r2SCAN+rVV10 run on B12NiO54S11 (P1) (remark: the magnetic order is undecided) finished: magnetization M = 0.03 μ_B/atom